Calculated properties

PBEsol predicts that the band of the Si-O stretch of OH bonded to Si (the lower in wavenumber of 2 such; one mode per cell) at the reacting site before the step O-H* + O-SiH3* → (O)2SiH2* + H2 (earlier: SiH3(NiPr2) binds at O-H and loses NiPr2 as HNiPr2) on amorphous SiO2 with 4.1 OH per nm² (1.5 nm² cell) (remark: not checked against measurements; one small patch, and a learned potential made the glass; rough, from few k-points) has a total in-plane IR intensity per cell (both components added) of 600 km/mol.